Simulation summary

formula	case	functional	intramolecular Al–C bond length of the adsorbed species [Å]	intramolecular Al–Cl bond length of the adsorbed species [Å]
Al(CH₃)₂Cl adsorbed on the mixed aluminum/scandium-terminated (111) face of Al₃Sc already covered with 8.6 CH₃ species per square nanometer	surface cell area 1.16 nm²	rev-vdW-DF2	1.96	2.17